Task: estimate the RPBE//rev-vdW-DF2 result for COOH adsorbed on Ir(111) precovered with 2.5 Me-amd per nm² (1.61 nm² cell, Me-amd: N,N'-dimethylacetamidinate) (remark: the same calculation in rev-vdW-DF2 missed its lab check on clean surfaces; the clean surface's cell may differ in width).
Answer: adsorption energy difference from the bare surface (positive if weaker) 0.31 eV

Q: What does r2SCAN on r2SCAN+rVV10 geometries give for one CH4 molecule in a-As2Se3 (at the minimum-energy site of one simulation cell, centre 2.72 Å from the closest atom of the guest-free glass, closest contact H···Se = 3.02 Å) (remark: not checked against measurements; a learned potential made the glass)?
A: The dissolution energy (referenced to the free gas, negative if favorable) is 0.02 eV.

Q: What does PBEsol on rescaled r2SCAN geometries give for an unsupported nanowire of diameter 1.18 nm with its axis along [110], made of Os2Al3 (I4/mmm) (35 atoms per unit cell, composition Al21Os14) (remark: partly reconstructed from the ideal cut; its moments gain little, and may vanish with more k-points)?
A: The maximum atomic magnetic moment is 0.47 Bohr magnetons, the lowest site magnetic moment (largest moment taken as positive) is 0.00 Bohr magnetons and the sum of local magnetic moments per 35-atom cell is 0.91 Bohr magnetons.

Q: What does LAK on r2SCAN geometries give for a Zn atom (bonded to 5 O; 2.92 Å from the defect) at interstitial H (charge -1; as a hydroxyl; nearest metals Zn at 2.4 Å, Zn at 2.9 Å, In at 2.9 Å, Zn at 2.9 Å and In at 3.0 Å) in amorphous oxide of In and Zn in the atomic ratio 1:3 (remark: such values missed their lab check; a learned potential made the glass; it may ionize in a larger cell; metals trap two of the electrons, and in HSE06 such forms are almost never as stable as charge +1; includes a lasting rearrangement of the glass)?
A: The ⁶⁷Zn quadrupolar coupling constant C_Q is 20.9 MHz.

Q: What does PBEsol ΔSCF on r2SCAN+rVV10 geometries give for a Si atom (bonded to 3 O and C) of intact adsorbed (3-aminopropyl)triethoxysilane on amorphous SiO2 with a surface fluorine density of 4.1 nm⁻² (θ = 0.69 nm⁻²) (remark: its lab check passed, but had no case like this; one small patch, and a learned potential made the glass; the surface is metastable, as it has a lower form)?
A: The Si 2p3/2 binding energy (referenced to the vacuum level of the adsorbate-free surface, calibrated to one measured line) is 107.40 eV and the ΔBE(Si 2p3/2) vs. the substrate peak is -1.85 eV.

Q: What does DFT (r2SCAN) give for a defect pair of beryllium on the aluminum site and titanium on the aluminum site in wurtzite AlN (P63mc) (charge 0, atom: Ti with 4 N at 1.88 to 1.97 Å, part of the defect)?
A: The ground-state Bader charge of Ti is 2.00 e.

Q: What does r2SCAN-D4//ωB97X-D3(BJ) give for the gas-phase dissociative ionization e⁻ + TiCl3(dmae) → TiCl2(dmae)⁺ + Cl + 2 e⁻ (dmae: 2-dimethylaminoethoxo) (remark: not checked against measurements)?
A: The minimum energy thermochemically required for the reaction at 0 K is 10.23 eV.

Task: estimate the PBEsol ΔSCF on r2SCAN+rVV10 geometries result for a surface Hf atom (bonded to 6 O and H; 1.9 Å below the adsorbate-free surface's top heavy atom) beside intact adsorbed SiH3Cl on hydroxylated monoclinic HfO2(-111), with 2.3 terminal OH and 2.3 bridging OH per nm² (coverage 0.76 per nm²) (remark: its lab check passed, but had no case like this; partly dissociated, with a bond stretched by over 18%; its calibration, in a metal, may not carry over; at best metastable, as a reacted form is lower; less sure for a transition metal in a compound).
Answer: Hf 4f7/2 binding energy (referenced to the vacuum level of the adsorbate-free surface, calibrated to one measured line) 21.02 eV

Q: What does rev-vdW-DF2 on r2SCAN+rVV10 geometries give for Nb single atom + V_Te(top) in free-standing 1H-MoTe2 monolayer (remark: the same calculation in r2SCAN+rVV10 missed its lab check)?
A: The E_sheet + E_free atom − E_sheet+atom at the most stable site is 6.50 eV and the lowest-energy-site energy with respect to an adatom on the pristine monolayer is -4.10 eV.

Q: What does r2SCAN+rVV10 give for free-standing h-BN monolayer with an Fe adatom (remark: not checked against measurements)?
A: The formation energy for charge state q = 0, with μ_Fe from body-centered cubic Fe is 4.48 eV.

Q: What does hybrid DFT (HSE06) give for near-interface In_Hf in an a-HfO2/a-InGaZn4O7 stack (a-HfO2 side, 2.6 Å from interface 1, site with 7 O nearest neighbors) (remark: one site in one model; a metastable level; includes a wider rearrangement of the stack; this method missed its lab check)?
A: The (0/-1) charge transition level above the VBM of amorphous InGaZn4O7 is 1.30 eV, the (0/-1) charge transition level below the CBM of amorphous InGaZn4O7 is 1.17 eV, the (0/-1) charge transition level above the VBM of amorphous HfO2 is 1.08 eV and the (0/-1) charge transition level below the CBM of amorphous HfO2 is 4.47 eV.

Q: What does PBE0-D3(BJ)/SMD//B3LYP-D4 give for acid hydrolysis of the Ge-Ge bond of GeH2(OH)-GeH3 with H3O⁺ in aqueous solution (germanium cluster model) (3 additional explicit water molecules, 1 M etchant, direct pathway without adduct formation) (remark: this method missed its lab check; probably too high, as the hydronium must stay beside the bond)?
A: The ΔG_RC relative to isolated reactants (T = 25 °C) is 15.7 kJ mol⁻¹, the TS ΔG relative to infinitely separated reactants, Ge-O bond formation, Ge-Ge bond cleavage and H transfer, 25 °C is 177.7 kJ mol⁻¹ and the ΔG_PC relative to isolated reactants (T = 25 °C) is 26.9 kJ mol⁻¹.

Task: estimate the r2SCAN on r2SCAN+rVV10 geometries result for one Kr atom in amorphous Sc2O3 (at one cell's bottleneck, in a ring of 5 Sc and 5 O atoms, centred 1.29 Å from the nearest atom of the undisturbed glass, closest contact Kr to O 2.54 Å) (remark: not checked against measurements; a learned potential made the glass; bonds of the glass change; a lower path may be missing).
Answer: activation energy for permeation, from the gas phase to the top of the easiest path through the glass 6.25 eV and diffusion activation energy E_D (maximum along the most favourable pathway through the glass, measured from the most stable site) 3.02 eV

Q: What does r2SCAN+rVV10 give for SiH3(NiPr2) adsorbed on bare Pd(111) (coverage 0.95 per nm², intact) (remark: at best metastable, as a reacted form is lower in r2SCAN+rVV10)?
A: The energy cost of deforming the surface to its adsorbed geometry is 0.00 eV, the deformation energy of the adsorbate is 0.03 eV, the interaction energy of the deformed adsorbate and surface is -1.16 eV and the ΔE_c,nl on adsorption (nonlocal dispersion term) is -0.66 eV.

Q: What does a mean-field microkinetic model on rev-vdW-DF2 (worse than guessing on published processes) give for [CuCl]3 + SiH(CH3)3 thermal ALD of Cu on an Cu(111) substrate (doses: 10 Pa for 2 s then 100 Pa for 10 s, with 5 s purges) (remark: this model missed its lab check; growth may be false or begin too cold, as the functionals may put it too far downhill; unlimited, CVD-like growth from an endless supply of gas; growth counts as unlimited only by its amount, and may be saturated)?
A: The net Cu GPC at 400 °C is 41 atoms/nm².

Q: What does rev-vdW-DF2 give for the reaction Ir(PF3)* → Ir* + PF3* on Si-terminated IrSi(011) (axes b < a < c) precovered with 10.2 P per nm² (slab cell with a surface area of 1.57 nm²)?
A: The d_TS(Ir-P), breaking bond is 4.07 Å, the TS imaginary mode frequency with a frozen slab (absolute value) is 24 1/cm, the q_Bader(ads) at the TS is -0.44 e and the ZPVE correction to the forward barrier height is -0.04 eV.